Calculated properties

r2SCAN gives tetragonal Ag1 In4 [I4/mmm] a theoretical band gap of 0.00 eV. r2SCAN+rVV10 predicts that Mn substituting for V in B2 VRu [Pm-3m] (12.5% Mn) (remark: doubtful: the cells may be in different spin or electronic states, so their differences needn't come from the stated change) has a density of states within about 0.4 eV of the Fermi level of 0.915 states/eV per atom. SevenNet-l3i5 (machine-learned potential) gives monoclinic S3 Sn1 Sr2 [C2/c] a volume of 27.3 Å³ per atom. HSEsol+SOC predicts that the (11-20) surface of Mg2Zn3Se4Te [R3m] (6.2 Å film) has an ionization potential of 6.20 eV. CAM-B3LYP gives monoclinic Hg1 S1 Se1 Zn1 [Cm] a theoretical band gap of 3.49 eV. SevenNet-0+D3(BJ) (machine-learned potential) gives tetragonal tricalcium aluminate [I4/mmm] a lowest optical phonon at the zone centre (negative if imaginary) of 123.1 cm⁻¹. N12 predicts that the rhombohedral Ga1 O2 Pd1 (11-20) surface [R-3m] (13.2-Å-thick slab) has a density of states within about 0.2 eV of the Fermi level of 0.172 states/eV per atom. HSE06+D3 gives a sheet of AsSe2 [C2/m] (5 layers) an ionization potential of 5.35 eV. HSE06 gives As substituting for Se (10-fold site) in Sr2Bi2O2Se3 [C2/m] (1 in 9) a substitution energy of 2.18 eV. r2SCAN predicts that Co substituting for Sn in 2H-SnS2 [P-3m1] (1 in 9) (remark: doubtful: it includes the strain energy of another functional's geometry) has a substitution energy of 1.34 eV. r2SCAN+rVV10 predicts that the (11-20) surface of MgPb4S2Se3 [R3m] (6.2 Å film) (remark: doubtful: the cells may differ in a second way, such as a distortion that only some of them made, so their differences needn't come from the stated change) has an ionization potential of 4.73 eV. HSE06 gives the orthorhombic Mg1 S2 Te1 Zn2 (100) surface [Imm2] (8.0-Å-thick slab) a theoretical smallest direct gap of 2.636 eV.